Calculated properties

We ran r2SCAN shifted to the HSE06 gap on beta-FeP₄ and found that its RI at 589 nm (along b) is 4.36, its RI at 589 nm (almost normal to the bc plane) is 4.40 and its refractive index n for 589 nm light polarised at 6° to the c axis is 4.88.

We ran r2SCAN+U+rVV10 shifted to the HSE06 gap on Rb2MoI2Br4 [C2/m] and found that its refractive index along a* (λ = 589 nm) is 2.20, its refractive index for 589 nm light polarised parallel to the c-axis is 2.55 and its RI at 589 nm (along b) is 2.76.

We ran r2SCAN+U shifted to the HSE06 gap on Ca1 Co1 O6 Si2 [C2/c] and found that its refractive index n for 589 nm light polarised at 33° to the c axis is 1.72, its RI at 589 nm (along b) is 1.74 and its refractive index for 589 nm light polarised at an angle of 49° to the a-axis is 1.75.

We ran r2SCAN+U shifted to the HSE06 gap on Ba2 F18 Ni7 [P1̄] and found that its real part of the refractive index at 589 nm with the electric field 37° off the b axis is 1.56, its refractive index n for 589 nm light polarised at 60° to the c axis is 1.57 and its refractive index for 589 nm light polarised at an angle of 31° to the a-axis is 1.58.

When Bi2ZnS4 [C2/m] is calculated with r2SCAN shifted to the HSE06 gap, the refractive index at 589 nm for light polarized nearly perpendicular to the ab plane is 3.44, the refractive index for 589 nm light polarised at an angle of 5° to the a-axis is 3.69 and the RI at 589 nm (along b) is 3.85.

In the lab, KZr2(PO4)3 (R-3c) shows a refractive index of 1.656 (kosnarite, single crystal, at 589 nm, in the basal plane) and a refractive index of 1.682 (kosnarite, single crystal, at 589 nm, along c). We ran r2SCAN shifted to the HSE06 gap on NASICON-type KZr₂(PO₄)₃ and found that its refractive index at 589 nm (E ⊥ c) is 1.66 and its refractive index for 589 nm light polarised parallel to the c-axis is 1.68.

We ran r2SCAN+U shifted to the HSE06 gap on Ba1 Cr2 Ni1 O8 [R3̄] and found that its refractive index at 589 nm (E ⊥ c) is 2.31 and its refractive index for 589 nm light polarised parallel to the c-axis is 2.22.

When TbErO2(O2) [Cm] is calculated with r2SCAN shifted to the HSE06 gap, the RI at 589 nm (along b) is 1.89, the refractive index n for 589 nm light polarised at 37° to the c axis is 1.89 and the refractive index for 589 nm light polarised at an angle of 30° to the a-axis is 2.04.